When an F atom (bonded to C, and to Al of the surface; F-C 1.43 Å, F-surface Al 1.97 Å) of intact adsorbed hexafluoroacetylacetone (enol) on clean AlN(10-10) (adsorption density 1.08 nm⁻²) is calculated with PBEsol ΔSCF on r2SCAN+rVV10 geometries (remark: its lab check passed, but had no case like this; at best metastable, as a reacted form is lower), the core-level F 1s binding energy (from the vacuum level of the adsorbate-free surface, calibrated to one measured line) is 693.85 eV. When an F atom (in C4F5; bonded to C; F-C 1.31 Å; one of 2 alike) of reacted hexafluorobutadiene (split into F (on Hf) and C4F5 (on O)) on hydroxylated monoclinic HfO2(-111), with 2.3 terminal OH, 2.3 bridging OH and 2.3 H2O per nm² (coverage 0.76 per nm²) is calculated with r2SCAN ΔSCF on r2SCAN+rVV10 geometries (remark: its lab check passed, but had no case like this; other products may be lower), the core-level F 1s binding energy (from the vacuum level of the adsorbate-free surface, calibrated to one measured line) is 693.00 eV. When an F atom (bonded to Cl) of intact adsorbed ClF3 on hydroxylated anatase TiO2 (001) facet with 4.7 singly coordinated OH groups per nm² (adsorption density 0.78 nm⁻²) is calculated with r2SCAN ΔSCF on r2SCAN+rVV10 geometries (remark: its lab check passed, but had no case like this; the real surface's full reconstruction is left out; partly dissociated, with a bond stretched by over 18%; less sure, as electrons probably drifted into a level that the hole pulls down), the core-level F 1s binding energy (from the vacuum level of the adsorbate-free surface, calibrated to one measured line) is 689.49 eV.